Computed values

Ga_B at the (111) CTB in boron monoarsenide (BAs) [#216] (ortho-twin, in the 0 charge state) was studied in PBEsol on rescaled r2SCAN geometries (VASP) (remark: not checked against measurements), where its segregation energy (on the site nearest the fault plane, negative if bound) equals -0.091 eV. substitutional Ta at the Si site 0.4 Å below the Sc-terminated ScSi(010) surface (b > a > c) was studied in BEEF-vdW on rescaled rev-vdW-DF2 geometries (remark: the same calculation in rev-vdW-DF2 missed its lab check on pure metals; reference state: run without spin, though it may be magnetic), where its segregation energy (from the like site 5.4 Å deep, negative if this site is favored) equals -0.22 eV. Within RPBE on r2SCAN geometries, C substituting for N at the cation-centred (111) coherent twin boundary in zirconium(III) nitride (ZrN) [#225] (remark: not checked against measurements; the reference site may not be converged) is found to have a segregation energy (on the site nearest the fault plane, negative if bound) of 0.067 eV and a segregation energy (on the lowest site near the fault, negative if bound) of -0.035 eV. Nb on one Ti site 0.2 Å below the TiN(100) surface was studied in r2SCAN+rVV10 on rescaled rev-vdW-DF2 geometries (remark: the same calculation in rev-vdW-DF2 missed its lab check on pure metals; reference state: run without spin, though it may be magnetic), where its segregation energy (from the like site 4.2 Å deep, negative if this site is favored) equals -0.21 eV. Si-site V at the (111) ISF in elemental silicon (Si) [#227] (net charge +1 e) was studied in r²SCAN (remark: not checked against measurements; the charge may not stay on the guest; the cell has no gap, so the charge may not stay on the guest), where its segregation energy (on the site nearest the fault plane, negative if bound) equals 0.023 eV and its segregation energy (on the lowest site near the fault, negative if bound) equals 0.005 eV. Within r2SCAN+rVV10 on rescaled rev-vdW-DF2 geometries, Mo in place of one Ni atom 1.4 Å below the Al-terminated NiAl(100) surface (remark: the same calculation in rev-vdW-DF2 missed its lab check on pure metals) is found to have a segregation energy (from the like site 4.3 Å deep, negative if this site is favored) of -0.84 eV. Within r²SCAN, tantalum on a rhenium site at an I2-type (0001) stacking fault in rhenium (Re) [#194] (remark: not checked against measurements) is found to have a segregation energy (on the site nearest the fault plane, negative if bound) of -0.488 eV.